DFT results

- rhombohedral MgGeN2 (R3m, No. 160): optB88-vdW energy of formation -0.50 eV/atom
- rhombohedral AgScS2 (R-3m, No. 166): PBEsol energy of formation -1.22 eV/atom